## TaNbPd₄ (space group Cmmm)
GGA-PBEsol results
remark: doubtful: it relaxed to a cell whose proportions differ from the given one's by over 8%
calculated electronic band gap: 0.00 eV

## FePt₂Ga(100) surface (space group I4/mmm), 5.8 Å thick layer
PBEsol+DMFT results
maximum long-time d-shell magnetic moment in the paramagnetic phase: 2.868 μB
largest instantaneous d-shell magnetic moment: 2.974 μB

## LiO₂Cl, S dopant on a Cl site (S_Cl) in a sheet, site fraction 1/8
HSE results
substitution energy: -2.80 eV

## MgHgS2 (space group Cm), (010) surface, 4.1 Å film
HSE results
surface energy γ: 0.32 J m-2

## BeTlBr₃(001) surface (space group C2/m), 5.4 Å thick layer
GW (G₀W₀@r²SCAN) results
calculated Eg (direct): 6.979 eV

## LaBiAl₂O₆ (space group R3), Sn dopant on a Bi site (Sn_Bi), site fraction 1/4
TASK results
net spin magnetization integrated over the cell: 0.999 μB
maximum local spin moment: 0.411 μB

## Sr₃MnN₃ (space group Cmcm), neutral interstitial N (Nᵢ), supercell of 28 atoms
PBEsol+DMFT results
maximum long-time d-shell magnetic moment in the paramagnetic phase: 2.024 μB
largest instantaneous d-shell magnetic moment: 2.471 μB

## Co2Sn3 (space group P63/mmc)
r²SCAN results
density of states within about 0.2 eV of the Fermi energy: 0.673 states/eV per atom

## ZrRuRhGa (space group F4̄3m)
GGA-PBEsol results
calculated electronic band gap: 0.00 eV

## Ru₂Ni (space group Cmcm), Au dopant on a Ni site (Au_Ni), site fraction 1/12
SG4 results
density of states within about 0.4 eV of the Fermi energy: 1.119 states/eV per atom

## Zr₃Ir₂PdAl₃(101̄0) surface (space group P6̄2m), 18.5 Å thick layer
r²SCAN results
workfunction: 3.94 eV

## BaMnF₄(010) surface (space group Cmc2₁), 7.5 Å thick layer
HSEsol results
remark: not the ground state
VBM depth below vacuum: 6.01 eV

## AgBiSTe (space group P4/nmm), Ti dopant on a Bi site (Ti_Bi), site fraction 1/8
HISS results
net spin magnetization integrated over the cell: 0.992 μB
maximum local spin moment: 0.919 μB

## CaScAu₄, (110) film, ~10 Å thick
GGA-PBEsol results
workfunction: 3.72 eV

## Ti₂WRu (space group P4/mmm)
WC results
density of states within about 0.2 eV of the Fermi energy: 0.778 states/eV per atom
Fermi velocity averaged over the Fermi surface: 5.011 10⁵ m/s

## RbFeMo2O8 (space group P-3), (10-10) surface, 4.9 Å film
GGA-PBEsol results
remark: not the ground state
maximum local spin moment: 2.391 μB

## CaMnCl4 (space group P2/m)
PBEsol+SOC results
calculated electronic band gap: 2.00 eV

## Ba2AuSb (space group Fm-3m), neutral Au-on-Sb antisite, 32-atom cell
PBEsol+D3(BJ) results
maximum local spin moment: 0.046 μB

## SrMg2CrN4 (space group Pmn21), S substituting for N (site 1 of 3), 1 in 16
LDA results
remark: doubtful: it includes the strain energy of another functional's geometry
substitution energy: 0.09 eV

## Sc₅In₃N₈ (space group P4mm), Pb dopant on an In site (Pb_In) (site 2 of 3), 16.7% Pb doping
HSE results
remark: doubtful: the moment doesn't fit the electron count, so bands are partly filled on this k-mesh
calculated energy of the lowest unoccupied state relative to the highest occupied state: 0.000 eV
net spin magnetization integrated over the cell: 0.556 μB
maximum local spin moment: 0.106 μB

## In3Ga3Al2N8 (space group C222), B substituting for Al, 12.5% B
r²SCAN results
calculated largest gap near EF: 1.406 eV
calculated energy of the lowest unoccupied state relative to the highest occupied state: 1.406 eV

## Li₂BaO₂ (space group P3̄m1)
GGA-PBEsol results
polycrystalline shear modulus in the Voigt-Reuss-Hill approximation: 26.27 GPa
VRH Young's modulus: 70.00 GPa
c11: 87.18 GPa
c12: 48.49 GPa
c13: 53.73 GPa
c33: 169.3 GPa

## HfWNiSi3 (space group Pm)
PBEsol+DMFT results
maximum long-time d-shell magnetic moment in the paramagnetic phase: 0.063 μB
largest instantaneous d-shell magnetic moment: 1.017 μB
quasiparticle mass enhancement: 1.102

## RbLiGeF₆(112̄0) surface (space group P312), 10.4 Å thick layer
OFR2 results
electron affinity: 3.16 eV

## Sr₂MnCu₃Ge₄ (space group C222), Ta dopant on a Sr site (Ta_Sr), site fraction 1/6
r²SCAN results
remark: doubtful
net spin magnetization integrated over the cell: 9.865 μB

## Sc2ZrNiAu2Al3, (010) film, about 12 Å thick ({10-10} on the underlying hexagonal axes), with Cu for the outermost Au
HSE results
density of states within about 0.2 eV of the Fermi energy: 0.453 states/eV per atom

## La₄Ru₄AlGa (space group C2)
r²SCAN results
density of states within about 0.4 eV of the Fermi energy: 0.548 states/eV per atom
polycrystalline shear modulus in the Voigt-Reuss-Hill approximation: 28.82 GPa
VRH Young's modulus: 77.62 GPa
La₂Ru₂Al–La₂Ru₂Ga mixing energy (C2/c endmembers as reference): -0.006 meV atom⁻¹
VRH Poisson's ratio: 0.347
longitudinal sound speed in the polycrystalline material: 3.937 km s⁻¹

## Sc2BiSbTe6 (space group Cm), sheet, 2 layers
HSE06+D3 results
remark: doubtful
VBM depth below vacuum: 5.47 eV

## Hf4O (space group Fdd2)
r²SCAN results
lattice parameter a: 10.14 Å
unit-cell parameter b: 11.18 Å
unit-cell edge length c: 6.440 Å
mass density: 13.28 g cm⁻³
mean nearest-neighbor separation: 2.248 Å
shortest interatomic contact: 2.231 Å

## Hf2PtPb (space group P4/mmm)
PET-OMat-S (machine-learned potential) results
polycrystalline shear modulus in the Voigt-Reuss-Hill approximation: 25.54 GPa
VRH Young's modulus: 71.60 GPa
Hf₃Pb–Pt₃Pb mixing energy (Pm3̄m endmembers as reference): -318.3 meV atom⁻¹
VRH Poisson's ratio: 0.402
longitudinal sound speed in the polycrystalline material: 3.167 km s⁻¹
transverse elastic wave velocity in the polycrystal: 1.284 km s⁻¹

## Zr₅ZnPb₃ (space group P6₃/mcm)
PET-MAD-S 1.6 (machine-learned potential) results
formation energy per atom: -0.45 eV per atom

## SrAg₂SeTe (space group P3m1), neutral Sr vacancy defect (Vac_Sr), supercell of 30 atoms
GGA-PBEsol results
calculated largest gap near EF: 0.357 eV
calculated energy of the lowest unoccupied state relative to the highest occupied state: 0.000 eV